DFT results

gas-phase OH⁺ formation via e⁻ + HfCl(OH) → HfCl + OH⁺ + 2e⁻ by CCSD(T)//ωB97X-D3(BJ) (remark: not checked against measurements; the spin-orbit correction may lower a closed shell slightly too much) => thermochemical threshold Eth(0 K) 18.74 eV
gas-phase dissociative ionization e⁻ + SnMe3(NSi2H6) → SnMe2(NSi2H6) + CH3⁺ + 2 e⁻ by B2GP-PLYP-D3(BJ)//ωB97X-D3(BJ) (remark: not checked against measurements) => thermochemical threshold Eth(0 K) 12.68 eV
the gas-phase dissociative electron attachment e⁻ + GaH2(OH2) → GaH2⁻ + H2O by r2SCAN-D4//ωB97X-D3(BJ) (remark: not checked against measurements) => thermochemical threshold Eth(0 K) -0.67 eV
gas-phase dissociative electron attachment e⁻ + HfCp(OMe)3 → Hf(OMe)3 + Cp⁻ by PBE0-D3(BJ)//ωB97X-D3(BJ) (remark: not checked against measurements) => thermochemical threshold Eth(0 K) 2.32 eV
gas-phase electron-impact dissociative ionization SiH + e⁻ → Si⁺ + H + 2e⁻ by r2SCAN-D4//ωB97X-D3(BJ) (remark: not checked against measurements) => thermochemical threshold Eth(0 K) 11.30 eV
gas-phase ion-pair formation e⁻ + Ru(CO)3(tBu-dad) → Ru(CO)3⁻ + tBu-dad⁺ + e⁻, tBu-dad: 1,4-di-tert-butyl-1,4-diazabutadiene by PBE0-D3(BJ)//ωB97X-D3(BJ) (remark: not checked against measurements) => thermochemical threshold Eth(0 K) 9.06 eV
gas-phase ion-pair formation e⁻ + dmap → (CH3)2NCH2CHCH3⁺ (rearranged) + O⁻ + e⁻, parent molecule: 1-dimethylamino-2-propoxyl radical by CCSD(T)//ωB97X-D3(BJ) (remark: not checked against measurements) => thermochemical threshold Eth(0 K) 7.34 eV
the gas-phase dissociative ionization e⁻ + HOBr → OH⁺ + Br + 2 e⁻ by B2GP-PLYP-D3(BJ)//ωB97X-D3(BJ) (remark: not checked against measurements) => thermochemical threshold Eth(0 K) 14.90 eV
the gas-phase dissociative ionization e⁻ + CHF2OCH3 → CH3OCF2 + H⁺ + 2 e⁻, parent molecule: difluoromethyl methyl ether by r2SCAN-D4//ωB97X-D3(BJ) => thermochemical threshold Eth(0 K) 17.76 eV
gas-phase dissociative ionization e⁻ + SeCl(NHMe) → Se(NHMe) + Cl⁺ + 2 e⁻ by PBE0-D3(BJ)//ωB97X-D3(BJ) (remark: not checked against measurements) => thermochemical threshold Eth(0 K) 15.57 eV
the gas-phase dissociative electron attachment e⁻ + HfFCl3 → HfCl3 + F⁻ by ωB97M-V//ωB97X-D3(BJ) (remark: not checked against measurements) => thermochemical threshold Eth(0 K) 3.52 eV
gas-phase dissociative electron attachment e⁻ + AlMe2(acac) → AlMe(acac) + CH3⁻, acac: acetylacetonato by B2GP-PLYP-D3(BJ)//ωB97X-D3(BJ) (remark: not checked against measurements) => thermochemical threshold Eth(0 K) 3.74 eV
gas-phase electron-impact dissociative ionization NBr + e⁻ → N⁺ + Br + 2e⁻ by PBE0-D3(BJ)//ωB97X-D3(BJ) (remark: not checked against measurements) => thermochemical threshold Eth(0 K) 17.06 eV
Cl atom loss on electron ionization of gaseous MnOCl2 leaving a rearranged MnOCl⁺ cation and 2 free electrons by B2GP-PLYP-D3(BJ)//ωB97X-D3(BJ) (remark: not checked against measurements; spin-contaminated; a ground state's spin is unsure) => thermochemical threshold Eth(0 K) 12.17 eV
the gas-phase ion-pair formation e⁻ + AlCl(SH) → AlCl⁺ + SH⁻ + e⁻ by CCSD(T)//ωB97X-D3(BJ) (remark: not checked against measurements) => thermochemical threshold Eth(0 K) 8.97 eV
dissociative electron ionisation of an isolated RhH(OAc)2 molecule into Rh(OAc)2⁺, atomic hydrogen and 2 outgoing electrons by B2GP-PLYP-D3(BJ)//ωB97X-D3(BJ) (remark: not checked against measurements; a ground state's spin is unsure) => thermochemical threshold Eth(0 K) 11.09 eV
reaction PtI4(g) + e⁻ → PtI3⁺(g, rearranged) + I⁻(g) + e⁻ by PBE0-D3(BJ)//ωB97X-D3(BJ) (remark: not checked against measurements; a ground state's spin is unsure) => thermochemical threshold Eth(0 K) 6.96 eV
gas-phase SH⁺ formation via e⁻ + Al(SH)3 → Al(SH)2 + SH⁺ + 2e⁻ by CCSD(T)//ωB97X-D3(BJ) (remark: not checked against measurements) => thermochemical threshold Eth(0 K) 14.32 eV
the gas-phase dissociative electron attachment e⁻ + Re(OH)3 → Re(OH)2 + OH⁻ by CCSD(T)//ωB97X-D3(BJ) (remark: not checked against measurements; includes a large, rough spin-orbit shift; a ground state's spin is unsure) => thermochemical threshold Eth(0 K) 2.25 eV
the gas-phase dissociative electron attachment e⁻ + SiH2ClBr → SiH2Br + Cl⁻ by B2GP-PLYP-D3(BJ)//ωB97X-D3(BJ) (remark: not checked against measurements) => thermochemical threshold Eth(0 K) 1.09 eV
reaction RuO2Br2(g) + e⁻ → RuOBr2⁻(g) + O(g) by CCSD(T)//ωB97X-D3(BJ) (remark: not checked against measurements; a large triples correction) => thermochemical threshold Eth(0 K) 1.03 eV
gas-phase dissociative electron attachment e⁻ + SiH(OEt) → SiH⁻ + OEt by ωB97M-V//ωB97X-D3(BJ) (remark: not checked against measurements; a structure keeps a stray imaginary mode) => thermochemical threshold Eth(0 K) 3.52 eV
the gas-phase ion-pair formation e⁻ + BH(OH)2 → B(OH)2⁺ + H⁻ + e⁻ by r2SCAN-D4//ωB97X-D3(BJ) (remark: not checked against measurements) => thermochemical threshold Eth(0 K) 10.52 eV
NH2⁻ formation from SnCl(NH2)2 by gas-phase DEA with loss of neutral SnCl(NH2) by CCSD(T)//ωB97X-D3(BJ) (remark: not checked against measurements) => thermochemical threshold Eth(0 K) 0.43 eV
gas-phase dissociative electron attachment e⁻ + ZrMe(OMe) → ZrMe + OCH3⁻ by ωB97M-V//ωB97X-D3(BJ) (remark: not checked against measurements; a ground state's spin is unsure) => thermochemical threshold Eth(0 K) 3.41 eV
the gas-phase dissociative ionization e⁻ + SnF2(NH2) → SnF(NH2)⁺ + F + 2 e⁻ by CCSD(T)//ωB97X-D3(BJ) (remark: not checked against measurements) => thermochemical threshold Eth(0 K) 12.03 eV
gas-phase ion-pair formation e⁻ + AlCpH → AlCp⁺ + H⁻ + e⁻ by PBE0-D3(BJ)//ωB97X-D3(BJ) (remark: not checked against measurements) => thermochemical threshold Eth(0 K) 8.10 eV
the gas-phase ion-pair formation e⁻ + TiF4(py) → TiF3(py)⁺ + F⁻ + e⁻, py: pyridine by B2GP-PLYP-D3(BJ)//ωB97X-D3(BJ) (remark: not checked against measurements) => thermochemical threshold Eth(0 K) 8.54 eV
the gas-phase dissociative ionization e⁻ + Zr(SH) → Zr + SH⁺ + 2 e⁻ by CCSD(T)//ωB97X-D3(BJ) (remark: not checked against measurements; a ground state's spin is unsure; an atom's spin-orbit lowering may be too small; the neutral has a lower form) => thermochemical threshold Eth(0 K) 13.65 eV
the gas-phase dissociative electron attachment e⁻ + InCl(OMe) → In(OMe)⁻ + Cl by CCSD(T)//ωB97X-D3(BJ) (remark: not checked against measurements) => thermochemical threshold Eth(0 K) 1.78 eV
reaction InCl2(NH2)(g) + e⁻ → InCl(NH2)(g) + Cl⁻(g) by ωB97M-V//ωB97X-D3(BJ) (remark: not checked against measurements) => thermochemical threshold Eth(0 K) 0.30 eV
the gas-phase dissociative electron attachment e⁻ + Zn(tBu)2 → Zn(tBu) + tBu⁻ by ωB97M-V//ωB97X-D3(BJ) (remark: not checked against measurements) => thermochemical threshold Eth(0 K) 2.52 eV